DFT results

Q: What does optB88-vdW//rev-vdW-DF2 give for hydrogen adatom on fluorine-precovered iridium (111) (3.9 × 10¹⁴ F atoms/cm²) (surface cell area 1.03 nm²) (remark: the same calculation in rev-vdW-DF2 missed its lab check on clean surfaces)?
A: The E<sub>f</sub> [reference species: H<sub>2</sub>(g)] is -0.46 eV and the change in adsorption energy relative to the clean surface (positive = weaker binding) is 0.01 eV.

Task: estimate the DD-PBE0 result for interstitial F in amorphous In-Ga-Zn oxide (In:Ga:Zn = 3:1:1) (mean over sites, Fermi level at the conduction band minimum, against ½F2) (remark: a learned potential made the glass; not checked against measurements).
Answer: formation energy of the defect in the -1 charge state -3.21 eV

Q: What does rev-vdW-DF2 give for CH<sub>3</sub>CH<sub>2</sub>CH adsorbed on Ru/Si-terminated CsCl-type RuSi(110) (remark: this method missed its lab check)?
A: The formation energy relative to CH<sub>4</sub>(g) and H<sub>2</sub>(g) is 2.35 eV.

Q: What does rev-vdW-DF2 give for the NHN adsorbate on Cu(111) (remark: this method missed its lab check)?
A: The formation energy relative to NH<sub>3</sub>(g) and H<sub>2</sub>(g) is 2.86 eV.